crystal	symmetry	system	theory	result
Sc-Ru-Zn compound ScRuZn2	Fm-3m	-	r²SCAN	D_calc 7.60 g/cm3; ΔE vs. competing phases 165 meV per atom; atomization energy per atom 3.58 eV atom⁻¹; N(EF) 1.04 per eV per atom
tin tungsten oxide Sn3WO6	P-1	spin-paired calculation	r²SCAN	D_calc 6.25 g/cm3; atomization energy per atom 5.13 eV atom⁻¹
Ag3GeTe4	I-42m	-	r2SCAN+rVV10	D_calc 6.17 g/cm3; ΔE vs. competing phases 26 meV per atom; atomization energy per atom 2.99 eV atom⁻¹; N(EF) 0.59 per eV per atom
MgCrO4	Cmcm	-	r²SCAN	D_calc 3.22 g/cm3; ΔE vs. competing phases -82 meV per atom; atomization energy per atom 5.04 eV atom⁻¹
Sm2C3N6	R-3c	-	HSE	D_calc 3.62 g/cm3; ΔE vs. competing phases 7 meV per atom
ZnScGaO4	P4122	-	r²SCAN	D_calc 5.23 g/cm3; ΔE vs. competing phases 43 meV per atom; atomization energy per atom 5.39 eV atom⁻¹
barium ruthenium oxide Ba4RuO6	R-3c	-	r²SCAN	D_calc 6.47 g/cm3; ΔE vs. competing phases 2 meV per atom; atomization energy per atom 5.31 eV atom⁻¹
Y-Co-Bi compound Y6CoBi2	P-62m	-	revTPSS	D_calc 6.85 g/cm3; N(EF) 1.46 per eV per atom
L12 GaFe3	-	-	r²SCAN	D_calc 8.16 g/cm3; ΔE vs. competing phases -26 meV per atom; atomization energy per atom 4.33 eV atom⁻¹; N(EF) 0.39 per eV per atom
praseodymium bismuth telluride Pr3Bi2Te	C2/c	-	r2SCAN+rVV10	D_calc 7.89 g/cm3; ΔE vs. competing phases -2 meV per atom; N(EF) 0.32 per eV per atom
CrFeTeO6	P42nm	-	r2SCAN+U	D_calc 5.76 g/cm3; ΔE vs. competing phases 2 meV per atom
Ta-W compound Ta4W	I4/m	-	r2SCAN+rVV10	D_calc 17.30 g/cm3; ΔE vs. competing phases 0 meV per atom; atomization energy per atom 8.40 eV atom⁻¹; N(EF) 0.98 per eV per atom